Computed values

rhombohedral Zn2P2Se6 (zinc phosphorus triselenide) (R-3) by rev-vdW-DF2 → volume 22.9 Å³/atom
hexagonal ZrNb2GeC2 (P63/mmc) by PBEsol, at 300 K with vibrations → finite-temperature volume V at 300 K (DFT-PBEsol, vibrations included) 13.70 Å³/atom
CsAsO2 (Cc), gap: HSE06, wavelength: 589, thickness: 500 by an independent-particle absorption spectrum (r2SCAN+rVV10, shifted to HSE06's gap) → Abbe number (νd) 27.4
CaLu2PbPo2 (P-3m1) by GGA-PBEsol → magnetic moment 0.00 Bohr magnetons per atom
orthorhombic Na5YO4 (Immm) by DD-r2SCANH with spin-orbit coupling → smallest vertical gap relative to the band gap Eg, both from DD-r2SCANH 0.00 eV
hexagonal Ac3TiBi5 (P63/mcm) by PBEsol, Reuss's bound at 300 K → PBEsol Reuss bulk modulus KR at 300 K 52.6 GPa
monoclinic Tl2YSbS4 (P2/m) by PBE, averaged at 300 K → mean hole effective mass mh* 0.48 m₀
orthorhombic CaO2 (calcium peroxide) (Pnma) by HSE06 hybrid DFT → εs 10.8
monoclinic In3I2Cl (C2/m) by r2SCAN+rVV10 → magnetic moment 0.00 Bohr magnetons per atom
hexagonal Tm2Ir3Al (P63/mmc) by r2SCAN meta-GGA → volume 17.3 Å³/atom
cubic NaCaBO3 (P213) by r2SCAN meta-GGA → formation energy from the elements -2.71 eV per atom
monoclinic Rh3Bi2S2 (C2/m) by r2SCAN meta-GGA → volume 20.1 Å³/atom
rhombohedral lanthanum tungsten nitride by r2SCAN meta-GGA → effective mass of electrons 1.06 m₀
monoclinic BaHf2SnO6 (Cm) by r2SCAN+rVV10 → volume 14.4 Å³/atom
triclinic RaBe2Cl6 (P-1) by r2SCAN+rVV10 → volume 23.0 Å³/atom
tetragonal LiRaF3 (P4/nmm) by HSE06 hybrid DFT → theoretical minimum vertical gap between the valence and conduction bands 8.53 eV, ρ 6.36 g/cm3, E_compound − E_competing phases 94 meV atom⁻¹
orthorhombic YCoB2 (Pnma) by r2SCAN meta-GGA → formation energy from the elements -0.49 eV per atom
rhombohedral La2TeI2 (R-3m) by r2SCAN+D4 → volume 39.3 Å³/atom
orthorhombic LaSnH (Cmcm) by r2SCAN meta-GGA → volume 21.3 Å³/atom
orthorhombic YCu3Ga2 (Cmmm) by GGA-PBEsol → clean-limit coherence length 7048 nm, λ⟨ω²⟩ 97 meV², clean-limit London penetration depth 40 nm, ω_log 14.4 meV
tetragonal TlSbS4 (P4/nbm) by rev-vdW-DF2 → formation energy from the elements -0.20 eV per atom
KNa2Cu3P2 (R-3m), temperature: 300, doping: 20 by a constant relaxation time in r2SCAN → n-type Seebeck coefficient S (CRTA, n = 10²⁰ cm⁻³, T = 300 K) -148 uV/K, Seebeck coefficient at 300 K and a hole concentration of 10²⁰ cm⁻³ in the constant relaxation time approximation 122 uV/K
trigonal Li2ThN2 (P-3) by r2SCAN meta-GGA → magnetic moment 0.00 Bohr magnetons per atom
K2ThF6 (P-62m) by r2SCAN meta-GGA → magnetic moment 0.00 Bohr magnetons per atom